Calculated properties

Q: What does DFT (r2SCAN) give for VNb2SiGe5 in #5?
A: The mean distance from the V site to its 10 nearest neighbours is 2.731 Å.

Task: estimate the DFT (r2SCAN) result for Ni2WVHf2Si6 in #8.
Answer: mean distance from the V site to its 10 nearest neighbours 2.558 Å